## MoSeS (space group P3m1, No. 156)
r2SCAN+rVV10 results
formation energy per atom: -0.83 eV per atom

## PtSbS (space group P2_13, No. 198)
r²SCAN results
spectral width of the hyperbolic region: 0.00 eV
CIE 1976 a,b chroma: 5
lightness index L*: 69
colour coordinate a*: -5
color coordinate b*: -2
plasma energy (minimum over polarisation directions): 2.64 eV

## BaSb2S4 (space group C2/m)
r2SCAN+rVV10 results
crystal density: 4.63 g/cm³
signed distance to the hull of all other phases (positive above): 64 meV per atom
cohesive energy (E_coh): 3.83 eV per atom

## 3R-NbS2
r²SCAN results
formation energy per atom: -1.21 eV per atom
lab value: NbS2 (phase not stated): formation enthalpy = -356 kJ/mol (298.15 K)